Simulation summary

Within r2SCAN, Zn at the (11-24)[1-100] symmetric tilt grain boundary in hcp Ru (most stable interstitial site, one solute atom per 0.65 nm²) (remark: this method missed its lab check) is found to have a segregation energy from substitutional solution in bulk ruthenium (negative when the solute is bound) of 0.03 eV.